Simulation summary

9R-BaO3Ru [R-3m] | hybrid DFT (HSE06) | calculated E_g^dir 0.93 eV
WOCl4 [I4] | DFT-PBE (remark: without LO-TO splitting) | top zone-centre optical mode 815 cm⁻¹